Calculations on ordered Mg0.25Cd0.5Zn0.25Se in I-4, tetragonal (-1.2% biaxial strain in the (001) plane) with PET-OMat-S (machine-learned potential) yield a cell volume per atom of 27.2 Å3/atom.
Calculations on TiSnO4 (titanium tin oxide) in Pnc2, orthorhombic (-2.4% uniaxial strain along [010], other dimensions held) with GGA-PBE yield a mean nearest-neighbour distance of 1.918 Å, a shortest O–neighbor distance in the first coordination shell of 1.848 Å and a maximum distance from O to its first-shell neighbors of 2.204 Å.
Calculations on rock-salt strontium oxide with HSE06@PBE yield a theoretical lowest direct bandgap of 5.135 eV. Experiment gives it a smallest direct gap of 5.79 eV (NaCl structure, 2 K, at X).
Calculations on Ta2O5 in Pmmn with SevenNet-0+D3(BJ) (machine-learned potential) (remark: doubtful) yield a formation enthalpy of -2.87 eV/atom. Measurements on Ta2O5 (β) find a formation enthalpy of -489 kcal/mol (powder, 298.15 K, combustion bomb calorimetry).